First-principles data

| Compound | Symmetry | Functional | Heat of formation [eV atom⁻¹] |
|---|---|---|---|
| NiTeO4 | Pnc2 | r2SCAN+U | -1.2 |